First-principles data

Task: estimate the DFT-PBEsol result for BaCa₂PAs [P4mm, No. 99].
Answer: CBM effective mass 0.32 m_e

Q: What does DFT-r2SCAN give for an atomically thin sheet of SnS₂?
A: The CBM effective mass is 0.40 m_e.

Q: What does r2SCAN+SOC give for Ba₂HfPbO₆ [P4/mmm, No. 123] ([001] axis strained by +2.4%, remaining dimensions unchanged)?
A: The CBM effective mass is 0.19 m_e.

Task: estimate the GLLB-SC result for an atomically thin sheet of Bi₂BrICl₄ (under an in-plane biaxial strain of +1.5%).
Answer: CBM effective mass 0.83 m_e

Q: What does TASK give for CdZnSSe [P3m1, No. 156] (under biaxial strain of +1.5% in the (0001) plane)?
A: The CBM effective mass is 0.20 m_e.

Q: What does DFT-PBE give for Mn₂OS [R3̄m, No. 166]?
A: The CBM effective mass is 0.34 m_e.

Q: What does DFT-r2SCAN give for AlScO₃ [P3m1, No. 156]?
A: The CBM effective mass is 0.47 m_e.

Task: estimate the DFT-PBEsol result for YSc₂InN₄ [I4̄m2, No. 119] (uniaxial strain ε = -1.6% along [110]).
Answer: CBM effective mass 0.27 m_e

Task: estimate the DFT-PBEsol result for ScGa₅N₆ [Cm, No. 8].
Answer: CBM effective mass 0.21 m_e

Task: estimate the DFT-PBEsol result for RbNaO [P4/nmm, No. 129].
Answer: CBM effective mass 0.38 m_e

Q: What does TPSS give for K2S3 [Cmc21]?
A: The CBM effective mass is 0.59 m_e.

Task: estimate the DFT-PBE result for CdZnTe₂ [P3m1, No. 156] (under biaxial strain of -0.5% in the (0001) plane).
Answer: CBM effective mass 0.07 m_e

Q: What does DFT-PBE give for Mg₂GeSnO₆ [Cc, No. 9] ((100) biaxial strain, ε∥ = +1.5%, ε⊥ = 0)?
A: The CBM effective mass is 0.35 m_e.

Q: What does DFT-PBE give for a sheet of W2MoTe2SSe3 (-1.5% biaxial strain in its plane) (remark: doubtful)?
A: The CBM effective mass is 0.81 m_e.

As measured, Si3N4 (amorphous) has an electron mass of 0.5 m_e (film, approximate value).
Q: What does GFN1-xTB (tight binding) give for alpha-Si₃N₄ [P31c, No. 159] (under biaxial strain of +1% in the (0001) plane)?
A: The CBM effective mass is 0.82 m_e.

Task: estimate the PBE+D3(BJ) result for Ge₃Si₃N₈ [Pm, No. 6] ((001) biaxial strain, ε∥ = -3%, ε⊥ = 0).
Answer: CBM effective mass 0.39 m_e

Q: What does DFT-r2SCAN give for ZnGeTi₂O₆ [R3, No. 146] (under biaxial strain of -1% in the (0001) plane)?
A: The CBM effective mass is 2.01 m_e.

Q: What does DFT-PBEsol give for BaSrZr₂O₆ [Amm2, No. 38] ([010] axis strained by +1.5%, remaining dimensions unchanged)?
A: The CBM effective mass is 0.52 m_e.

Q: What does DFT-r2SCAN give for Cd₃Zn₂S₃Se₂ [Cm, No. 8] (uniaxial strain ε = +0.75% along [001])?
A: The CBM effective mass is 0.14 m_e.

Task: estimate the rVV10 result for Pb₄SSeTe₂ [Pm, No. 6] (remark: doubtful).
Answer: CBM effective mass 0.66 m_e

Q: What does DFT-r2SCAN give for cubic RbGeI₃?
A: The CBM effective mass is 0.08 m_e.

Q: What does DFT (LDA) give for NaCaSb [P4/nmm, No. 129]?
A: The CBM effective mass is 0.43 m_e.

Task: estimate the DFT-PBEsol result for Mg₂SnGeN₄ [Pc, No. 7] (under biaxial strain of +2% in the (001) plane).
Answer: CBM effective mass 0.19 m_e

Q: What does DFT-PBE give for Sn₂GeSi₃N₈ [Pm, No. 6] (under +1.5% shear between [010] and [100])?
A: The CBM effective mass is 0.33 m_e.